Computed values

We ran HSE06 hybrid DFT on MgGeN2 (space group P6_3/mmc, No. 194) and found that its lowest Γ-point phonon frequency excluding acoustic modes (imaginary reported as negative) is -90.54 cm-1.
We ran HSE06+D3(BJ) on WVS3Te (space group P3m1, No. 156) and found that its mean atomic volume is 18.0 Å^3/atom.
When Pb2GeSn (space group P3m1) (-2.4% biaxial strain in the (0001) plane, other dimensions held) is calculated with r2SCAN meta-GGA, the mean nearest-neighbor separation is 2.756 Å, the shortest Sn nearest-neighbour distance is 2.778 Å and the longest Sn–neighbour distance in the first coordination sphere is 2.846 Å.
We ran r2SCAN meta-GGA on ReO3-type CaZrF6 (+2.4% biaxial strain parallel to (001)) and found that its calculated density is 2.509 g/cm3, its mean nearest-neighbor separation is 2.052 Å, its shortest Ca nearest-neighbour distance is 2.237 Å, its longest Ca–neighbour distance in the first coordination sphere is 2.337 Å and its relative change in the (001) interplanar spacing is -0.310 %.
We ran HSE06 hybrid DFT on SrIn5 (space group P6/mmm, No. 191) (shear strain of +2.25% between the [11-20] and [0001] directions) and found that its DOS near EF (about ±0.2 eV) is 0.484 states/eV per atom, its total energy per atom referenced to zero strain is 0.833 meV/atom and its shear component of the stress tensor is 0.412 GPa.
We ran HSE06 hybrid DFT on AuMnS2 (space group R-3m) (on the lattice of AuCoS2) and found that its magnetic moment is 0.50 μ_B/atom.
We ran GGA-PBEsol on MgLu2Zn (space group P4/mmm, No. 123) and found that its electron-phonon resistivity at 300 K is 46.2 uOhm cm.
We ran PBEsol+SOC on ZrGa2Al (space group I-4m2) and found that its DOS near EF (about ±0.2 eV) is 0.290 states/eV per atom and its avg. Fermi velocity vF is 7.044 10⁵ m/s.
We ran HSE06 hybrid DFT on beta-HfMo2O8 (space group C2/c) (+3% uniaxial strain along [100]) and found that its longest Mo–neighbour distance in the first coordination sphere is 2.051 Å and its avg. transverse strain εT is -1.416 %.
When RuIr3Ga4 (space group Im-3m, No. 229) is calculated with r2SCAN meta-GGA, the mean atomic volume is 13.7 Å^3/atom.
We ran PBEsol+U on chalcopyrite ZnSiN2 and found that its K0 is 212 GPa.
We ran HSE06 hybrid DFT on FeRhPt4 (space group Amm2, No. 38) (remark: doubtful) and found that its heat of formation is -0.27 eV/atom.